According to HSE06, SrRuFeO₆ (P3̄1c, no. 163) (-3% biaxial strain in the (0001) plane) has a perpendicular strain ε_⊥ along the (0001) normal of 2.962 %.

At the r²SCAN level, ZnS (P6₃mc, no. 186) (+2% biaxial strain in the (0001) plane) shows a perpendicular strain ε_⊥ along the (0001) normal of -1.153 %.

According to r²SCAN, Zr₄N₃ (R3m, no. 160) (-1.6% biaxial strain in the (0001) plane) has a perpendicular strain ε_⊥ along the (0001) normal of 0.987 %.

At the r²SCAN level, Y₃PdNiCuSi₃ (P6̄, no. 174) (+1.2% biaxial strain in the (0001) plane) shows a perpendicular strain ε_⊥ along the (0001) normal of -1.076 %.

According to r²SCAN, InGa₂B₂Bi₅ (R3m, no. 160) (+2.4% biaxial strain in the (0001) plane) has a perpendicular strain ε_⊥ along the (0001) normal of -1.375 %.

According to r²SCAN+D3(BJ), V₂Pt₃S₄Se₆ (P3m1, no. 156) (+1.5% biaxial strain in the (0001) plane) has a perpendicular strain ε_⊥ along the (0001) normal of -2.751 %.

According to r²SCAN, Pd₃Cu₂In₂ (R3̄m, no. 166) (+1% biaxial strain in the (0001) plane) has a perpendicular strain ε_⊥ along the (0001) normal of -0.462 %.

At the HSE06 level, SrLu₂HfO₆ (R3̄, no. 148) (-2% biaxial strain in the (0001) plane) shows a perpendicular strain ε_⊥ along the (0001) normal of 1.206 %.

According to r²SCAN, Sc₃TiSn₂N₂ (P3m1, no. 156) (+0.8% biaxial strain in the (0001) plane) has a perpendicular strain ε_⊥ along the (0001) normal of -0.389 %.

According to r²SCAN, SrAuAs (P6̄m2, no. 187) (+0.8% biaxial strain in the (0001) plane) has a perpendicular strain ε_⊥ along the (0001) normal of -0.457 %.

At the r²SCAN+D3(BJ) level, Ga8Se5S3 (P3m1) (+2% biaxial strain in the (0001) plane) shows a perpendicular strain ε_⊥ along the (0001) normal of -1.256 %.

According to r²SCAN, Y₂Zn₁₇ (R3̄m, no. 166) (+1.2% biaxial strain in the (0001) plane) has a perpendicular strain ε_⊥ along the (0001) normal of -0.508 %.

At the r²SCAN level, Ni2Se3 (R-3) (-0.5% biaxial strain in the (0001) plane) shows a perpendicular strain ε_⊥ along the (0001) normal of 0.623 %.

At the r²SCAN level, SbInF6 (R-3) (-2.25% biaxial strain in the (0001) plane) shows a perpendicular strain ε_⊥ along the (0001) normal of 1.670 %.

According to HSE06, ScBiS3 (R3c) (-1% biaxial strain in the (0001) plane) has a perpendicular strain ε_⊥ along the (0001) normal of 1.001 %.

According to r²SCAN, Sc4CdCu2Zn (R-3m) (-1.5% biaxial strain in the (0001) plane) has a perpendicular strain ε_⊥ along the (0001) normal of 0.948 %.

At the HSE06 level, palmierite-type Sr₃V₂O₈ (-1.5% biaxial strain in the (0001) plane) shows a perpendicular strain ε_⊥ along the (0001) normal of 0.983 %.

At the PBEsol level, Mn₂Pt₅Co (P3m1, no. 156) (+1.5% biaxial strain in the (0001) plane) shows a perpendicular strain ε_⊥ along the (0001) normal of -1.408 %.

At the r²SCAN level, Sr₃Cu₂Zn₂As₄ (P3̄m1, no. 164) (-1.2% biaxial strain in the (0001) plane) shows a perpendicular strain ε_⊥ along the (0001) normal of 0.734 %.

At the HSE06 level, InGaS3 (P61) (+2% biaxial strain in the (0001) plane) shows a perpendicular strain ε_⊥ along the (0001) normal of -1.141 %.

At the HSE06 level, ZnSnCl₆ (R3̄, no. 148) (+1.5% biaxial strain in the (0001) plane) shows a perpendicular strain ε_⊥ along the (0001) normal of -0.852 %.

At the r²SCAN level, CsTlTaCl6 (P3m1) (-3% biaxial strain in the (0001) plane) shows a perpendicular strain ε_⊥ along the (0001) normal of 1.775 %.

At the PBEsol level, UCo₃ (R3̄m, no. 166) (+1.5% biaxial strain in the (0001) plane) shows a perpendicular strain ε_⊥ along the (0001) normal of -1.097 %.

According to HSE06+D3, Ge2S3H2 (R-3) (-1.5% biaxial strain in the (0001) plane) has a perpendicular strain ε_⊥ along the (0001) normal of 1.174 %.